Simulation summary

| Formula | Space group | Method | Vibrational free energy (50 K) [meV/atom] | Vibrational free energy (100 K) [meV/atom] | Vibrational free energy (200 K) [meV/atom] | Vibrational free energy (298 K) [meV/atom] | Vibrational free energy (600 K) [meV/atom] | Vibrational free energy (1000 K) [meV/atom] |
|---|---|---|---|---|---|---|---|---|
| Eu2IrGa3 | P6_3/mmc, No. 194 | r2SCAN | 21 | 16 | -10 | -47 | -205 | -474 |
| BeS | P42/mnm | r2SCAN | 73 | 72 | 66 | 53 | -21 | -174 |
| Y3CrS6 | Pnnm, No. 58 | r2SCAN | 40 | 37 | 24 | 0.0 | -114 | -324 |
| δ-GaSe | P63mc | r2SCAN+rVV10 | 30 | 25 | 4 | -28 | -168 | -414 |
| KPO3NH3 | P2_1/c, No. 14 | r2SCAN | 167 | 165 | 157 | 145 | 81 | -45 |
| Ga4TiO8 | C2/m | r2SCAN | 73 | 72 | 65 | 51 | -27 | -185 |
| Sr2Al2GeO7 | P21 | r2SCAN | 74 | 72 | 63 | 47 | -37 | -203 |
| YHSe | P-6m2 | r2SCAN | 82 | 80 | 67 | 48 | -46 | -223 |